Calculated properties

crystal	symmetry	theory	remark	calculated energy band gap [eV]	lab value
RbAsF6	#166	HSE06 hybrid DFT	-	8.2	-
Ni4Cu3In	#51	r2SCAN meta-GGA	-	0.0	-
Co2HfTe3	#11	HSE06 hybrid DFT	-	0.0	-
C4H10N14O3	P-1	HSE06 hybrid DFT	-	3.5	-
MnGe2Te2F2	#115	HSE06 hybrid DFT	-	0.7	-
KCo2Cr3S8	#12	HSE06 hybrid DFT	-	1.7	-
FrHg2F7	Cmmm	r2SCAN+rVV10	-	0.0	-
Hg2AsCl	#51	HSE06 hybrid DFT	-	1.0	-
Er2Ti2O7	#227	HSE06 hybrid DFT	4f levels left out	4.5	-
UI2Cl	Cmcm	HSE06 hybrid DFT	-	1.7	-
HgAsP	#156	GW (G0W0 from r2SCAN)	-	1.0	-
Ba2B6O9(OH)4	P21	HSE06 hybrid DFT	-	7.2	-
Ti5Nb2O14	Cmmm	r2SCAN+U	-	0.0	-
Cs2LiCuH4	#70	HSE06 hybrid DFT	-	3.1	-
Li2ZrSe2S	#71	HSE06 hybrid DFT	-	1.3	-
BaSeO4	#88	HSE06 hybrid DFT	-	6.0	-
Ba2CuMo2F14	C2/c	HSE06 hybrid DFT	-	2.6	-
MnPd4Pt	#10	r2SCAN meta-GGA	-	0.0	-
arsenopyrite-type RuSbTe	-	HSE06 hybrid DFT	-	1.1	band gap 0.5 eV (thermal gap, from data above 500 K, resistivity vs temperature)
Cu5AgZn2	#38	r2SCAN meta-GGA	-	0.0	-
LaRu2GeP	#107	HSE06 hybrid DFT	-	0.0	-
Ag2Cd3P10	#160	HSE06 hybrid DFT	-	1.5	-
Ba2Si	Pnma	HSE06 hybrid DFT	-	0.3	-
Zr5GaBi3	P63/mcm	r2SCAN meta-GGA	-	0.0	-